Calculations on tetragonal RuAl2(1 0 1) surface (I4/mmm) (Al-terminated, with Ru beneath) with r2SCAN meta-GGA yield a tensile surface stress τ averaged over in-plane directions of 2.3 N/m. Calculations on N_{O} in lanthanum hafnate pyrochlore (site 8a at 0.12 0.12 0.12) with HSE06 hybrid DFT yield a (3+/2+) level relative to the valence band maximum of 0.48 eV and a (3+/2+) level's depth below the conduction band minimum of 5.51 eV. With HSE06 hybrid DFT, we obtain for Br_{Se} in monoclinic OsSbSe (P2_1/c) a (+/0) level relative to the valence band maximum of 1.05 eV, a donor ionization energy (+/0) of 0.74 eV, an acceptor ionization energy (0/-) of 1.19 eV and a (0/-) level's depth below the conduction band minimum of 0.61 eV. With HSE06 hybrid DFT, we obtain for Ca on Zr's site next to interstitial F in monoclinic ZrO2 (P21/c) (remark: Ca_Zr–F_i can rearrange into a lower defect; shallow levels aren't counted) a lowest stable charge state of -3 e. With r2SCAN with HSE06 band edges, we obtain for S_{i} in cubic ordered Mg0.25Zn0.75S (P-43m) an emission linewidth at 300 K for electron capture by the +1 charge state of 0.38 eV. With r2SCAN+rVV10 with HSE06 band edges, we obtain for Sb_{Se} in 4H-gallium selenide (site 2b at 1/3 2/3 0.61) a number of unpaired electrons in the 0 charge state of 1 and a number of unpaired electrons in the -1 charge state of 0.00. With HSE06 hybrid DFT, we obtain for N_{O} in trigonal Sr2Zn2O2SeS (P3m1) (site 1c at 2/3 1/3 0.43) a (+/0) level relative to the valence band maximum of 0.28 eV, a donor ionization energy (+/0) of 2.82 eV, an acceptor ionization energy (0/-) of 1.76 eV and a (0/-) level's depth below the conduction band minimum of 1.34 eV. Calculations on S_{O} in triclinic silver ditungstate (P-1) (site 2i at 0.17 0.51 0.7, in equilibrium with the phases into which the crystal would decompose) with r2SCAN with HSE06 band edges yield a formation energy in the +2 charge state with the Fermi level at the valence band maximum of 5.50 eV, a formation energy in the +1 charge state with the Fermi level at the valence band maximum of 5.87 eV and a formation energy in the 0 charge state with the Fermi level at the valence band maximum of 6.32 eV. With r2SCAN+rVV10 with HSE06 band edges, we obtain for H_{i} in rhombohedral tin disulfide (R-3m) (remark: further charges may be stable) a number of unpaired electrons in the +1 charge state of 0.00 and a number of unpaired electrons in the 0 charge state of 1. With r2SCAN with HSE06 band edges, we obtain for F_{O} in orthorhombic Li2PdO2 (Immm) a (+/0) level relative to the valence band maximum of 1.67 eV, a donor ionization energy (+/0) of 1.52 eV, an acceptor ionization energy (0/-) of 2.27 eV and a (0/-) level's depth below the conduction band minimum of 0.93 eV. With r2SCAN with HSE06 band edges, we obtain for S_{N} in monoclinic SrMgP3O2N5 (P2_1/c) (site 4e at 0.01 0.7 0.8) a ZPL position for hole capture by a center of charge -1 of 3.69 eV, a dFC (hole capture, initial charge state -1) of 2.01 eV, an average phonon energy for hole capture in charge state -1 of 59 meV, a classical energy barrier for hole capture by multiphonon emission at charge -1 of 0.35 eV, an Eem (radiative h⁺ capture, initial charge -1) of 1.68 eV and a free-to-bound emission linewidth at 300 K (hole capture in charge state -1) of 0.90 eV. With r2SCAN meta-GGA, we obtain for cubic AuBe(1 0 0) surface (P2_13) (AuBe-terminated, with AuBe beneath) an outward relaxation of surface Au atoms relative to the slab center of -0.14 Å and an outward relaxation of surface Be atoms relative to the slab center of -0.30 Å. With r2SCAN with HSE06 band edges, we obtain for Cl on O's site in V2O5 (Cc) (site 4a at 0.52 0.16 0.02, in the growth that favours it most) a midgap formation energy of 0.47 eV. With r2SCAN with HSE06 band edges, we obtain for Al_{Ge} in ilmenite-type zinc metagermanate (remark: further charges may be stable) a 0–0 transition energy for electron capture starting from charge state 0 of 3.40 eV, a relaxation energy for electron capture in charge state 0 of 0.99 eV, an average phonon energy for electron capture in charge state 0 of 58 meV, a lower bound on the HR factor for electron capture at charge 0 of 16.9, a classical electron capture barrier for charge state 0 of 1.48 eV and a free-to-bound emission peak (radiative electron capture, initial q = 0) of 2.41 eV. Calculations on Cl_{S} in triclinic antimony sulfide (P-1) (site 2i at 0.06 0.09 0.38) with r2SCAN+rVV10 with HSE06 band edges (remark: further charges may be stable) yield a ZPL position for hole capture by a center of charge -1 of 1.46 eV, a dFC (hole capture, initial charge state -1) of 0.89 eV, an Eem (radiative h⁺ capture, initial charge -1) of 0.57 eV and a free-to-bound emission linewidth at 300 K (hole capture in charge state -1) of 0.51 eV. With r2SCAN+rVV10 on a learned potential's paths, we obtain for interstitial potassium diffusion in orthorhombic potassium trisulfide (Cmc2_1) (ion charge: 1, path: the easiest) an Em of 0.25 eV.